Computed values

1. trigonal TiPBr (space group P3m1), -0.5% biaxial strain in the (0001) plane: PBE+D3(BJ) out-of-plane strain ε_⊥ for the (0001) orientation 0.166 %
2. trigonal GaAl2PAs2 (space group P3m1), -1.2% biaxial strain in the (0001) plane: PBEsol out-of-plane strain ε_⊥ for the (0001) orientation 0.629 %
3. rhombohedral Te3MoO12 (space group R-3), +1% biaxial strain in the (0001) plane: PBE out-of-plane strain ε_⊥ for the (0001) orientation -0.710 %
4. trigonal NbSi5C3Ge3 (space group P3m1), +2.4% biaxial strain in the (0001) plane: PBE out-of-plane strain ε_⊥ for the (0001) orientation -1.798 %
5. rhombohedral ScBi2FeO6 (space group R3), -1% biaxial strain in the (0001) plane: PBE out-of-plane strain ε_⊥ for the (0001) orientation 0.688 %
6. NiAs-type CrTe (space group P63/mmc), -3% biaxial strain in the (0001) plane: PBEsol out-of-plane strain ε_⊥ for the (0001) orientation 2.888 %
7. Mo6InS8 Chevrel phase, -1.5% biaxial strain in the (0001) plane: PBEsol out-of-plane strain ε_⊥ for the (0001) orientation 2.047 %
8. 1T-hafnium(IV) sulfide, -1.5% biaxial strain in the (0001) plane: PBE+D3(BJ) out-of-plane strain ε_⊥ for the (0001) orientation 0.531 %
9. rhombohedral La2ScAlO6 (space group R-3), -0.8% biaxial strain in the (0001) plane: PBEsol out-of-plane strain ε_⊥ for the (0001) orientation 0.572 %
10. InGaAl2O6 (space group R3), -0.8% biaxial strain in the (0001) plane: PBE out-of-plane strain ε_⊥ for the (0001) orientation 0.536 %
11. trigonal FeNiO2 (space group P3m1), -3.6% biaxial strain in the (0001) plane: PBE out-of-plane strain ε_⊥ for the (0001) orientation 5.032 %
12. trigonal Ru5Rh (space group P-3m1), +2.4% biaxial strain in the (0001) plane: PBE out-of-plane strain ε_⊥ for the (0001) orientation -1.377 %